Computed values

We ran r2SCAN+rVV10 on C6H5K2NaO7 (sodium dipotassium citrate) in P-1 and found that its mean Bader basin volume (K) is 19.6 Å³, its mean Bader basin volume (Na) is 8.1 Å³, its mean Bader basin volume (H) is 5.1 Å³, its mean Bader basin volume (C) is 6.0 Å³ and its mean Bader basin volume (O) is 16.6 Å³. When YFePdSi2 in I-4m2 is calculated with r2SCAN meta-GGA, the mean Bader basin volume (Y) is 15.0 Å³, the mean Bader basin volume (Fe) is 13.8 Å³, the mean Bader basin volume (Pd) is 19.5 Å³ and the mean Bader basin volume (Si) is 16.8 Å³. We ran r2SCAN meta-GGA on La3Cu4As4O2 in I4/mmm and found that its mean Bader basin volume (La) is 20.2 Å³, its mean Bader basin volume (Cu) is 13.8 Å³, its mean Bader basin volume (As) is 23.3 Å³ and its mean Bader basin volume (O) is 13.4 Å³. When BaRu2Ga2B in P4/mmm is calculated with r2SCAN meta-GGA, the mean Bader basin volume (Ba) is 25.2 Å³, the mean Bader basin volume (Ru) is 18.3 Å³, the mean Bader basin volume (Ga) is 18.6 Å³ and the mean Bader basin volume (B) is 9.6 Å³. We ran r2SCAN meta-GGA on Hf3TaMn3Fe5 in P3m1 and found that its mean Bader basin volume (Hf) is 14.3 Å³, its mean Bader basin volume (Ta) is 16.9 Å³, its mean Bader basin volume (Mn) is 13.9 Å³ and its mean Bader basin volume (Fe) is 14.3 Å³. We ran r2SCAN meta-GGA on Ba4GaNb3O12 in Im-3m and found that its mean Bader basin volume (Ba) is 21.0 Å³, its mean Bader basin volume (Ga) is 7.4 Å³, its mean Bader basin volume (Nb) is 9.6 Å³ and its mean Bader basin volume (O) is 12.5 Å³. We ran r2SCAN meta-GGA on Sr6AlRu2O12 in C2/m and found that its mean Bader basin volume (Sr) is 16.2 Å³, its mean Bader basin volume (Al) is 3.2 Å³, its mean Bader basin volume (Ru) is 9.8 Å³ and its mean Bader basin volume (O) is 13.5 Å³. When CuZrTe2 in P2_1/m is calculated with r2SCAN+rVV10, the mean Bader basin volume (Cu) is 14.8 Å³, the mean Bader basin volume (Zr) is 15.9 Å³ and the mean Bader basin volume (Te) is 34.1 Å³. When La4C7 in P2_1/c is calculated with r2SCAN meta-GGA, the mean Bader basin volume (La) is 21.4 Å³ and the mean Bader basin volume (C) is 15.5 Å³. When TiTa3Nb2 in Cmmm is calculated with r2SCAN meta-GGA, the mean Bader basin volume (Ti) is 11.8 Å³, the mean Bader basin volume (Ta) is 19.8 Å³ and the mean Bader basin volume (Nb) is 18.1 Å³. When Ca2InSn2 in P4/mbm is calculated with r2SCAN meta-GGA, the mean Bader basin volume (Ca) is 15.8 Å³, the mean Bader basin volume (In) is 35.3 Å³ and the mean Bader basin volume (Sn) is 38.2 Å³. We ran r2SCAN meta-GGA on HfTi3Bi2As2 in P3m1 and found that its mean Bader basin volume (Hf) is 15.2 Å³, its mean Bader basin volume (Ti) is 11.4 Å³, its mean Bader basin volume (Bi) is 32.1 Å³ and its mean Bader basin volume (As) is 25.4 Å³. We ran r2SCAN+U on BiCdPuO6 in P-31c and found that its mean Bader basin volume (Bi) is 18.1 Å³, its mean Bader basin volume (Cd) is 15.6 Å³, its mean Bader basin volume (Pu) is 13.2 Å³ and its mean Bader basin volume (O) is 14.1 Å³. We ran r2SCAN meta-GGA on Ti2Mn2RhIrSi2 in P-4m2 and found that its mean Bader basin volume (Ti) is 8.5 Å³, its mean Bader basin volume (Mn) is 11.6 Å³, its mean Bader basin volume (Rh) is 17.1 Å³, its mean Bader basin volume (Ir) is 19.6 Å³ and its mean Bader basin volume (Si) is 12.0 Å³. We ran r2SCAN meta-GGA on BaAg2O3 in Pmmn and found that its mean Bader basin volume (Ag) is 18.9 Å³, its mean Bader basin volume (Ba) is 23.4 Å³ and its mean Bader basin volume (O) is 13.7 Å³. When ScCo5P2 in Immm is calculated with r2SCAN meta-GGA, the mean Bader basin volume (Sc) is 10.4 Å³, the mean Bader basin volume (Co) is 11.4 Å³ and the mean Bader basin volume (P) is 14.0 Å³. When Ta2Mn3Ni in R-3m is calculated with r2SCAN meta-GGA, the mean Bader basin volume (Ta) is 16.1 Å³, the mean Bader basin volume (Mn) is 12.6 Å³ and the mean Bader basin volume (Ni) is 13.7 Å³. When SrRuO3 in P63/mmc is calculated with r2SCAN meta-GGA, the mean Bader basin volume (Sr) is 16.4 Å³, the mean Bader basin volume (Ru) is 10.1 Å³ and the mean Bader basin volume (O) is 12.2 Å³. When Ag2F5 in C2/c is calculated with r2SCAN meta-GGA, the mean Bader basin volume (Ag) is 13.9 Å³ and the mean Bader basin volume (F) is 14.5 Å³. When KNp2Se6 in Immm is calculated with r2SCAN+rVV10, the mean Bader basin volume (K) is 21.5 Å³, the mean Bader basin volume (Np) is 20.1 Å³ and the mean Bader basin volume (Se) is 31.2 Å³. When Na2PbTeSe in Cmcm is calculated with r2SCAN+rVV10, the mean Bader basin volume (Na) is 10.9 Å³, the mean Bader basin volume (Pb) is 31.5 Å³, the mean Bader basin volume (Te) is 61.9 Å³ and the mean Bader basin volume (Se) is 41.6 Å³. When LaCu5Al7 in Imm2 is calculated with r2SCAN meta-GGA, the mean Bader basin volume (La) is 20.9 Å³, the mean Bader basin volume (Cu) is 17.1 Å³ and the mean Bader basin volume (Al) is 12.9 Å³. We ran r2SCAN meta-GGA on ZrTiPdCu in P4mm and found that its mean Bader basin volume (Zr) is 18.3 Å³, its mean Bader basin volume (Ti) is 12.4 Å³, its mean Bader basin volume (Pd) is 19.7 Å³ and its mean Bader basin volume (Cu) is 15.3 Å³. We ran r2SCAN meta-GGA on RhPdCu6 in P4/mmm and found that its mean Bader basin volume (Rh) is 15.6 Å³, its mean Bader basin volume (Pd) is 15.5 Å³ and its mean Bader basin volume (Cu) is 11.2 Å³. We ran r2SCAN meta-GGA on Mn3Pd12Sb in P4/mmm and found that its mean Bader basin volume (Mn) is 10.9 Å³, its mean Bader basin volume (Pd) is 16.1 Å³ and its mean Bader basin volume (Sb) is 16.6 Å³. When DyNpPo4 in Imm2 is calculated with r2SCAN+rVV10, the mean Bader basin volume (Dy) is 18.6 Å³, the mean Bader basin volume (Np) is 23.6 Å³ and the mean Bader basin volume (Po) is 39.5 Å³. When ZnGe13Si17P in P1 is calculated with r2SCAN meta-GGA, the mean Bader basin volume (Zn) is 16.9 Å³, the mean Bader basin volume (Ge) is 22.7 Å³, the mean Bader basin volume (Si) is 19.9 Å³ and the mean Bader basin volume (P) is 25.0 Å³. When Sr2BiS4 in Pbam is calculated with r2SCAN+rVV10, the mean Bader basin volume (Sr) is 18.9 Å³, the mean Bader basin volume (Bi) is 20.8 Å³ and the mean Bader basin volume (S) is 31.3 Å³. When CaRhGa3 in I4mm is calculated with r2SCAN meta-GGA, the mean Bader basin volume (Ca) is 14.2 Å³, the mean Bader basin volume (Rh) is 23.9 Å³ and the mean Bader basin volume (Ga) is 19.1 Å³. When Mg3Rh2Ga7 in C2/c is calculated with r2SCAN meta-GGA, the mean Bader basin volume (Mg) is 6.6 Å³, the mean Bader basin volume (Rh) is 24.1 Å³ and the mean Bader basin volume (Ga) is 19.9 Å³. We ran r2SCAN+rVV10 on KCd4SbP2 in R-3m and found that its mean Bader basin volume (K) is 20.9 Å³, its mean Bader basin volume (Cd) is 23.0 Å³, its mean Bader basin volume (Sb) is 33.5 Å³ and its mean Bader basin volume (P) is 31.1 Å³. When C4H3KO4 in Pbcm is calculated with r2SCAN+rVV10, the mean Bader basin volume (K) is 20.0 Å³, the mean Bader basin volume (H) is 4.4 Å³, the mean Bader basin volume (C) is 7.8 Å³ and the mean Bader basin volume (O) is 17.1 Å³.